DFT results

VFe9Al2 (space group P4/mmm) by DFT (r2SCAN) => product of resistivity and electron mean free path along the least favourable axis 25.8 ×10⁻¹⁶ Ω m², spin polarization of the current 20 %
CoAlAm3S7 (space group P6_3) by DFT (r2SCAN) => product of resistivity and electron mean free path along the least favourable axis 140 ×10⁻¹⁶ Ω m², spin polarization of the current 100 %
TmZnGa (space group P63/mmc) by DFT (r2SCAN) => product of resistivity and electron mean free path along the least favourable axis 33.2 ×10⁻¹⁶ Ω m²
La4AgZn3 (space group P4/mmm) by DFT (r2SCAN) => product of resistivity and electron mean free path along the least favourable axis 30.7 ×10⁻¹⁶ Ω m², spin polarization of the current -6 %
Ba5Ga6 (space group Cmmm) by DFT (r2SCAN) => product of resistivity and electron mean free path along the least favourable axis 408 ×10⁻¹⁶ Ω m²
YRh2Al3 (space group P6/mmm) by DFT (r2SCAN) => product of resistivity and electron mean free path along the least favourable axis 16.2 ×10⁻¹⁶ Ω m²
Sc4AuCSb (space group Cmcm) by DFT (r2SCAN) => product of resistivity and electron mean free path along the least favourable axis 47.4 ×10⁻¹⁶ Ω m²
Mg2PdGa3 (space group Pmm2) by DFT (r2SCAN) => product of resistivity and electron mean free path along the least favourable axis 17.2 ×10⁻¹⁶ Ω m²
Sr8MgCu2 (space group C2/m) by DFT (r2SCAN) => product of resistivity and electron mean free path along the least favourable axis 45.1 ×10⁻¹⁶ Ω m²
ScPd3 (space group P6_3/mmc) by DFT (r2SCAN) => product of resistivity and electron mean free path along the least favourable axis 26.5 ×10⁻¹⁶ Ω m²
Y4CS3 (space group Cmmm) by DFT (r2SCAN) => product of resistivity and electron mean free path along the least favourable axis 25.7 ×10⁻¹⁶ Ω m²
MgRh4Sn3 (space group I4/mmm) by DFT (r2SCAN) => product of resistivity and electron mean free path along the least favourable axis 16.1 ×10⁻¹⁶ Ω m²
La8GeAs3Te4 (space group R-3m) by r²SCAN+rVV10 => product of resistivity and electron mean free path along the least favourable axis 29.6 ×10⁻¹⁶ Ω m²
BaCaMg2Si2 (space group P-3m1) by DFT (r2SCAN) => product of resistivity and electron mean free path along the least favourable axis 109 ×10⁻¹⁶ Ω m²
MgCoSn3 (space group C2/m) by DFT (r2SCAN) => product of resistivity and electron mean free path along the least favourable axis 37.3 ×10⁻¹⁶ Ω m²
Ba4Pt2Zn (space group Cm) by DFT (r2SCAN) => product of resistivity and electron mean free path along the least favourable axis 46.9 ×10⁻¹⁶ Ω m²
IrTe5 (space group C2/m) by r²SCAN+rVV10 => product of resistivity and electron mean free path along the least favourable axis 19.2 ×10⁻¹⁶ Ω m²
YPt5Sn2 (space group Immm) by DFT (r2SCAN) => product of resistivity and electron mean free path along the least favourable axis 46.8 ×10⁻¹⁶ Ω m²
SrNiCu2Ga4 (space group R-3m) by DFT (r2SCAN) => product of resistivity and electron mean free path along the least favourable axis 83.9 ×10⁻¹⁶ Ω m²
FePd2Pt (space group P4/mmm) by DFT (r2SCAN) => product of resistivity and electron mean free path along the least favourable axis 19.3 ×10⁻¹⁶ Ω m², spin polarization of the current 12 %
ScCu4Zn2 (space group I4/mmm) by DFT (r2SCAN) => product of resistivity and electron mean free path along the least favourable axis 10.8 ×10⁻¹⁶ Ω m²
La2MgAs2 (space group P4/mbm) by r²SCAN+rVV10 => product of resistivity and electron mean free path along the least favourable axis 102 ×10⁻¹⁶ Ω m²
BaZn2Ge2 (space group I4/mmm) by DFT (r2SCAN) => product of resistivity and electron mean free path along the least favourable axis 49.6 ×10⁻¹⁶ Ω m²
LaMgSiH (space group P4/nmm) by DFT (r2SCAN) => product of resistivity and electron mean free path along the least favourable axis 477 ×10⁻¹⁶ Ω m²
MgAgIn2 (space group I4/mmm) by DFT (r2SCAN) => product of resistivity and electron mean free path along the least favourable axis 12.8 ×10⁻¹⁶ Ω m²
Ti4RhPt3 (space group Pm) by DFT (r2SCAN) => product of resistivity and electron mean free path along the least favourable axis 19.6 ×10⁻¹⁶ Ω m²
Ca2Pd4CuAs3 (space group P-4m2) by DFT (r2SCAN) => product of resistivity and electron mean free path along the least favourable axis 23.9 ×10⁻¹⁶ Ω m²
YGaSi (space group P6_3/mmc) by DFT (r2SCAN) => product of resistivity and electron mean free path along the least favourable axis 46.2 ×10⁻¹⁶ Ω m²
Ti6Ru5Ir (space group Immm) by DFT (r2SCAN) => product of resistivity and electron mean free path along the least favourable axis 21.4 ×10⁻¹⁶ Ω m²
BaPdCuSn2 (space group I-4m2) by DFT (r2SCAN) => product of resistivity and electron mean free path along the least favourable axis 16.7 ×10⁻¹⁶ Ω m²
ZrFe5Al7 (space group Imm2) by DFT (r2SCAN) => product of resistivity and electron mean free path along the least favourable axis 26.2 ×10⁻¹⁶ Ω m², spin polarization of the current 31 %
Y6ZnSn2 (space group P-62m) by DFT (r2SCAN) => product of resistivity and electron mean free path along the least favourable axis 91.2 ×10⁻¹⁶ Ω m², spin polarization of the current 58 %